Calculated properties

crystal, space group, system, method, remark, result
InSb-I, -, +1.2% [111] uniaxial strain, DFT-PBEsol, -, E(ε) − E(0) 0.992 meV/atom; uniaxial stress σ (positive in tension) 0.788 GPa
BN, Fmm2, -2% uniaxial strain along [001], GFN1-xTB (tight binding), -, E(ε) − E(0) 9.123 meV/atom; uniaxial stress σ (positive in tension) -15.83 GPa
SiGe, R-3m, -1% biaxial strain in the (11-20) plane, DFT-PBE, -, E(ε) − E(0) 2.456 meV/atom; mean in-plane stress (negative in compression) -1.777 GPa
PbSi7C8, "P3m1, trigonal", +1.5% [0001] uniaxial strain, DFT (LDA), -, E(ε) − E(0) 3.685 meV/atom; uniaxial stress σ (positive in tension) 7.253 GPa
W2Mo5, "C2/m, monoclinic", "uniaxial [001] strain of -1.5%, laterally clamped", EAM (force field), -, E(ε) − E(0) 5.395 meV/atom; uniaxial stress σ (positive in tension) -7.384 GPa
LiAu6Cd, P4/mmm, +4.5% shear strain between [110] and [001], SevenNet-0 (machine-learned potential), -, E(ε) − E(0) 0.620 meV/atom; shear stress component 0.283 GPa
cristobalite-type BAsO4, "I-4, tetragonal", (110)-plane biaxial strain: +3%, DFT (LDA), -, E(ε) − E(0) 8.000 meV/atom; mean in-plane stress (negative in compression) 3.792 GPa
MnZn4S5, "P3m1, trigonal", sheared by +3% between the [0001] and [1-100] axes, MACE-MPA-0 (machine-learned potential), -, E(ε) − E(0) 1.151 meV/atom; shear stress component 0.605 GPa
vacancy-ordered double perovskite Rb2SnBr6, Fm-3m, -1.5% biaxial strain in the (001) plane, CHGNet 0.3.0+D3(BJ) (machine-learned potential), -, E(ε) − E(0) 0.622 meV/atom; mean in-plane stress (negative in compression) -0.193 GPa
Ba2SrTi3O9, P3m1, +1.5% biaxial strain in the (001) plane, rigid-ion Morse (force field), doubtful, E(ε) − E(0) 6.310 meV/atom; mean in-plane stress (negative in compression) 5.253 GPa
ScIn2GaO6, "R3, rhombohedral", (0001)-plane biaxial strain: -2.4%, r2SCAN+D3(BJ), -, E(ε) − E(0) 15.88 meV/atom; mean in-plane stress (negative in compression) -9.358 GPa
GdYBr6, -, "2D slab, both in-plane lattice constants changed by -0.5%", MACE-MPA-0+D3(BJ) (machine-learned potential), -, "E(ε) − E(0) 0.153 meV/atom; average in-plane stress σ2D (+ tensile, − compressive) -0.086 N/m"